## I4/m Zr5Te4(100) on Pa-3 MgSe2(110)
r²SCAN+rVV10 with HSE06 band edges results
remark: this method failed a lab check: a barrier's change between two metals on one substrate
n-type Schottky barrier: 1.39 eV
p-type Schottky barrier: 1.27 eV

## Mo₃Ga/c-BN (110)
r²SCAN with HSE06 band edges results
remark: this method failed its lab check
n-type Schottky barrier: 3.36 eV
p-type Schottky barrier: 2.42 eV

## Sr (111)/YF₃ (010) (β-YF3 structure)
r²SCAN+rVV10 with HSE06 band edges results
n-type Schottky barrier: 2.11 eV

## Pt (111)/TiO₂ (001) (anatase structure)
r²SCAN+rVV10 with HSE06 band edges results
n-type Schottky barrier: 0.85 eV
expt.: Pt on TiO2 (rutile): Schottky barrier for electrons = 0.5 eV (n-type, in air)

## 4H-SiC/SiZnO₃ interface
r²SCAN with hybrid band edges results
remark: a learned potential made the glass; this method failed a lab check: barrier for electrons
conduction band discontinuity (SiZnO₃ relative to 4H-SiC): 0.456 eV

## YGa/AlGaAs₂ (001)
r²SCAN with HSE06 band edges results
remark: this method failed its lab check
n-type Schottky barrier: 0.49 eV
p-type Schottky barrier: 1.25 eV

## GdSi₂/AlAs (001)
r²SCAN with HSE06 band edges results
remark: this method failed its lab check; 4f levels left out
n-type Schottky barrier: 1.06 eV
p-type Schottky barrier: 0.93 eV

## MoSSe monolayer (S side down)/RuAl (110) interface
r²SCAN+rVV10 with HSE06 band edges results
remark: this method failed a lab check: a barrier's change between two contacts, against spectra
n-type Schottky barrier: 0.662 eV
p-type Schottky barrier: 1.285 eV

## K (110)/HfO₂ (001) (baddeleyite structure)
r²SCAN+rVV10 with HSE06 band edges results
n-type Schottky barrier: 0.80 eV

## PdSn₃/ZnO (0001)
r²SCAN with HSE06 band edges results
remark: this method failed its lab check
n-type Schottky barrier: -0.27 eV
p-type Schottky barrier: 2.77 eV

## Bi (0001)/TiO₂ (101) (anatase structure)
r²SCAN+rVV10 with HSE06 band edges results
n-type Schottky barrier: 0.30 eV

## Zr₂Pd/InP (001)
r²SCAN with HSE06 band edges results
remark: this method failed its lab check
n-type Schottky barrier: 0.06 eV
p-type Schottky barrier: 1.27 eV

## NbFeSb (110) contacted by MoGe₂ (101)
r²SCAN+rVV10 with HSE06 band edges results
remark: this method failed a lab check: a barrier's change between two metals on one substrate
n-type Schottky barrier: 0.43 eV
p-type Schottky barrier: 0.83 eV

## hexagonal BN (0001) contacted by LaPd₃ (111)
r²SCAN+rVV10 with HSE06 band edges results
remark: this method failed a lab check: a barrier's change between two metals on one substrate
n-type Schottky barrier: 1.61 eV
p-type Schottky barrier: 3.91 eV

## Ni (111)/ZrO₂ (100) (polar orthorhombic hafnia structure)
r²SCAN+rVV10 with HSE06 band edges results
n-type Schottky barrier: 1.56 eV
expt.: Ni on ZrO2: Schottky barrier for electrons = 3.2 eV (ALD film on (100) Si, internal photoemission)

## TiIr on 4H-SiC(0001)
r²SCAN with HSE06 band edges results
remark: this method failed its lab check
n-type Schottky barrier: 1.17 eV
p-type Schottky barrier: 1.97 eV

## NbFeSb (100) contacted by Ir (100)
r²SCAN+rVV10 with HSE06 band edges results
remark: this method failed a lab check: a barrier's change between two metals on one substrate
n-type Schottky barrier: 0.56 eV
p-type Schottky barrier: 0.69 eV

## HfW₂/AlN (0001)
r²SCAN with HSE06 band edges results
remark: this method failed its lab check
n-type Schottky barrier: 3.08 eV
p-type Schottky barrier: 2.53 eV

## GeSe monolayer/NiSi₂ (111) interface
r²SCAN+rVV10 with HSE06 band edges results
remark: the sheet didn't stay whole; this method failed a lab check: a barrier's change between two contacts, against spectra
n-type Schottky barrier: 1.044 eV
p-type Schottky barrier: 0.826 eV

## Ba₃GeO (010) contacted by ScGe₂ (010)
r²SCAN+rVV10 with HSE06 band edges results
remark: this method failed a lab check: a barrier's change between two metals on one substrate
n-type Schottky barrier: 0.67 eV
p-type Schottky barrier: -0.09 eV

## Pd₃Pb/InAlAs₂ (001)
r²SCAN with HSE06 band edges results
remark: this method failed its lab check
n-type Schottky barrier: 0.61 eV
p-type Schottky barrier: 0.75 eV

## Ti₃SiC₂/AlGaAs₂ (110)
r²SCAN with HSE06 band edges results
remark: this method failed a lab check: a barrier's change between two contacts on one III–V crystal; this method failed a lab check: a barrier's change between two nitrides or other such compounds on Si or Ge
n-type Schottky barrier: 0.69 eV
p-type Schottky barrier: 1.05 eV

## Sr₃P₂O₈ (0001) contacted by ZrMo₂ (111)
r²SCAN+rVV10 with HSE06 band edges results
remark: this method failed a lab check: a barrier's change between two metals on one substrate
n-type Schottky barrier: 2.40 eV
p-type Schottky barrier: 5.13 eV

## AgI (100) contacted by WC (101̄0)
r²SCAN+rVV10 with HSE06 band edges results
remark: this method failed a lab check: a barrier's change between two metals on one substrate
n-type Schottky barrier: 1.35 eV
p-type Schottky barrier: 0.93 eV